Q: What does DFT-PBEsol give for Co2CuSi2 (P4/mbm, #127)?
A: The ρ(300 K) is 14 micro-ohm cm.

Task: estimate the DFT-PBEsol result for ordered Sr0.5Ca1.5Ga (P4mm, #99).
Answer: ρ(300 K) 35 micro-ohm cm

Q: What does DFT-r2SCAN give for TiVGe (Pmm2, #25)?
A: The ρ(300 K) is 28 micro-ohm cm.

Q: What does DFT-PBEsol give for In2AlP3 (P-3m1, #164) (-1% equibiaxial strain in (0001))?
A: The ρ(300 K) is 39 micro-ohm cm.

Q: What does DFT-PBEsol give for Sc2HfN2 (R-3m, #166)?
A: The ρ(300 K) is 27 micro-ohm cm.

Q: What does DFT-r2SCAN give for ZrTiZn2Si4 (P4mm, #99) (in the ZrTiCu2Si4 lattice)?
A: The ρ(300 K) is 43 micro-ohm cm.

Q: What does DFT-PBEsol give for IrAlCu6 (P4/mmm)?
A: The ρ(300 K) is 8 micro-ohm cm.

Task: estimate the DFT-r2SCAN result for Hf2GaC (R-3m, #166).
Answer: ρ(300 K) 18 micro-ohm cm